Calculated properties

Task: estimate the HSE06-D3(BJ)//r²SCAN+rVV10 result for the reaction [C6H5N]H* + Y(MeCp)3 → [C6H5N]Y(MeCp)2* + MeCpH (Y(MeCp)3 = tris(methylcyclopentadienyl)yttrium) at a full inhibitor layer of aniline (bound by aniline + OH* → C6H6N* + H2O; 4.2 per nm²), less one molecule per cell, on amorphous HfO2 with 6.7 OH per nm² (1.19 nm² cell) (remark: not checked against measurements; an unconfirmed saddle; one patch of a glass that a learned potential made).
Answer: transition-state energy (relative to the separated reactants) 1.48 eV and activation barrier (from the adsorbed state) 2.50 eV